DFT results

## monoclinic zirconium tritelluride (ZrTe3) in P21/m, Se-for-Te substitution (site 3 of 3), 1 of 24 replaced
rMS-RPBEl results
density of states within about 0.4 eV of the Fermi level: 0.285 states/eV per atom

## trigonal ordered Cd0.5Hg0.5S0.25Se0.75(11-20) surface in P3m1, film thickness 10.7 Å
HSE06 hybrid DFT results
computed band gap: 1.74 eV

## Ta4NbWP6 in Imm2, neutral P vacancy (next to 1 Nb and 5 Ta), 36-atom cell
optPBE-vdW results
density of states within about 0.4 eV of the Fermi level: 0.363 states/eV per atom

## hexagonal thallium bromide (TlBr) in P63/mmc, Hg-for-Tl substitution, 1 of 18 replaced
MACE-MPA-0 (machine-learned potential) results
substitution energy: 1.36 eV

## Fe5Si3 in P63/mcm, Li substituting for Fe (8-fold site), 10% Li
DFT (PBEsol) results
lattice constant a: 6.612 Å
lattice constant c: 4.579 Å
mean distance from the doped site to its 8 nearest neighbours: 2.338 Å
change in volume per atom: -0.884 %

## tetragonal HgMnC4N4Se4 in I-4, B-for-C substitution, 1 of 8 replaced
HSE06 hybrid DFT results
remark: doubtful: it relaxed to a cell whose proportions differ from the given one's by over 8%
computed widest gap near the Fermi level: 2.161 eV
computed gap between filled and empty levels: 2.161 eV
net spin moment of the cell: 9 μB
largest spin moment on one atom: 4.255 μB

## Mo7CrN8 in P3m1, W substituting for Mo (site 3 of 3), 1 in 14
r²SCAN+rVV10 results
substitution energy: 0.37 eV

## tetragonal SnSr2Ge2 in P4/mbm, neutral Ge antisite on the Sn site, supercell size: 30 atoms
BEEF-vdW results
remark: doubtful: the cell's symmetry or starting geometry may have kept it from a lower structure
density of states within about 0.4 eV of the Fermi level: 0.479 states/eV per atom

## orthorhombic ordered ThTlAuSe0.5S2.5 in Amm2
DFT (PBEsol) results
formation energy: -1.08 eV/atom

## rhombohedral potassium hexafluoroplatinate(V) (KPtF6) in R-3m, Sr-for-K substitution, dopant: Sr, 25%
OFR2 results
density of states within about 0.4 eV of the Fermi level: 0.864 states/eV per atom

## rhombohedral NbS2H in R3m, two-dimensional crystal, 1L
mTASK results
ionization energy: 7.00 eV

## Ca4Ir in I41/amd, (001) surface, 8.1 Å film
r2SCAN meta-GGA results
work function: 2.74 eV

## tetragonal ordered Ga0.8Al0.2As in I-4m2, neutral missing As atom (site 1 of 3), 50-atom cell, chemical potentials of the pure elements
r2SCAN meta-GGA results
formation energy: 4.14 eV

## rhombohedral AgPt3(11-20) surface in R-3m, film thickness 8.3 Å
DFT (PBEsol) results
surface energy: 2.13 J/m2

## tetragonal Nb3Si2 in P4/mbm, Zn-for-Nb substitution (6-fold site), 1 of 18 replaced
DFT (PBEsol) results
substitution energy: 2.38 eV

## trigonal Al3CuLa3Si2 in P31m, In-for-Si substitution, 1 of 6 replaced
r2SCAN meta-GGA results
substitution energy: 0.52 eV